a-In–Ga–Zn–O with cation ratio In:Ga:Zn = 10:1:1, In atom (with a share of the trapped electrons; neighbours O at 2.12, 2.15 and 2.16 Å; nearest metal In at 2.87 Å; 1.53 Å from the defect) at an O vacancy (charge 0; the missing O was bonded to 3 In; nearest metals In at 1.5 Å, In at 1.9 Å, In at 2.6 Å, In at 3.0 Å and In at 3.5 Å) / r2SCAN meta-GGA (remark: a learned potential made the glass) / increase in s-electron count within the atomic sphere relative to the same atom without the defect: 0.16
MoSi2-type Zr2Pd (I4/mmm), r2SCAN structure / r²SCAN+SOC / ⟨v_F⟩: 5.43 ×10⁵ m/s
organosilicate glass (SiCOH) with one methyl group to each Si (modelled as Si22C22O33H66), one Ar atom / transition-state theory on r²SCAN on r²SCAN+rVV10 geometries (remark: not checked against measurements; the glass is a bond-switching model; uncertain by an order of magnitude or more; a real film may be far more permeable; in some cells the top is approximate, as no saddle converged, or the gas only turns or shifts at the saddle, or one of the path's saddles is unconfirmed, so the barrier may be too low) / log10 permeability in mol/(m s Pa) at 25 °C (dilute-gas limit, median of 5 cells): -21.5 / log10 permeability in mol/(m s Pa) at 200 °C (dilute-gas limit, median of 5 cells): -18.6 / log10 permeability in mol/(m s Pa) at 400 °C (dilute-gas limit, median of 5 cells): -17.1
PH₃ adsorbate on a bare m-HfO₂(001) slab, undissociated, 0.95 molecules/nm² / r²SCAN+rVV10 (remark: the surface is metastable, as it has a lower form) / net atoms-in-molecules (Bader) charge on the adsorbate: 0.08 e / vacuum level shift ΔE_vac due to adsorption: -0.69 eV